First-principles data

With optB88-vdW//rev-vdW-DF2, we obtain for dissociation of adsorbed AlCl₂I into AlCl₂* and I* on Al-terminated Al₃Ti(110) (remark: the same calculation in rev-vdW-DF2 missed its lab check) a reaction barrier measured from the adsorbed reactant of 0.09 eV and an energy of the activated complex relative to the reactant in the gas phase of -2.09 eV. Calculations on CH₂CN(a) → CHCN(a) + H(a) on the Mo(110) facet with rev-vdW-DF2 (remark: this method missed its lab check) yield a reaction barrier measured from the adsorbed reactant of 0.69 eV.